ScSbO4 (Cmmm) by DFT (r2SCAN) -> formation energy per atom -2.6 eV atom⁻¹
ZnGa<sub>2</sub>STe<sub>2</sub>Se (P1, triclinic), (100) in-plane biaxial strain of -1.6% by r2SCAN0 -> calculated bandgap energy 2.6 eV
copper chromium diselenide (R3m, rhombohedral), 15 GPa by DFT (LDA) -> electronic DOS in a window of about ±0.2 eV centered on the Fermi energy 0.359 states/eV per atom, average band velocity magnitude at E<sub>F</sub> 2.417 10⁵ m/s, near-E<sub>F</sub> spin polarization 20.23 %, largest local magnetic moment (spin contribution) 2.525 μ_B
Hg<sub>2</sub>Be<sub>3</sub>S<sub>4</sub>Se (R3m, rhombohedral) by PET-OMat-S (machine-learned potential) -> wavenumber of the lowest-lying optical phonon at the Brillouin zone centre (negative if imaginary) 11.14 cm⁻¹